Calculated properties

- rutile-type TiO2 with 1 Al on the Ti sublattice and 1 F on the O sublattice per 8-formula-unit cell, lowest-energy arrangement considered, -2% biaxial epitaxial strain, (001) film, space group Cm, No. 8: r2SCAN+rVV10 (remark: not checked against measurements) mean bond length of Al 1.889 Å, shortest bond of Al 1.882 Å, effective coordination number of Al 6, largest displacement of Al from its ideal site 0.03 Å, mean bond length of Ti 1.931 Å, shortest bond of Ti 1.798 Å
- the 180° domain wall on (10-10) in wurtzite Al0.546Sc0.454N, the zigzag inversion boundary IDB*, one random arrangement of 216 sites: r2SCAN+rVV10 mean bond length of Al (inside a domain) 1.916 Å, mean bond length of Sc (inside a domain) 2.102 Å, mean bond length of Al (at the wall) 1.913 Å, mean bond length of Sc (at the wall) 2.108 Å
- (La, Al) co-substituted perovskite SrTiO3 (1 La on Sr sites and 1 Al on Ti sites per 4 formula units), (001) film, biaxial strain ε = -3%, minimum-energy configuration among those sampled, P2: r2SCAN+rVV10 (remark: not checked against measurements; for one orientation of the dopants) mean bond length of Al 1.884 Å, shortest bond of Al 1.850 Å, effective coordination number of Al 5.8, largest displacement of Al from its ideal site 0.00 Å, largest displacement of O from its ideal site 0.40 Å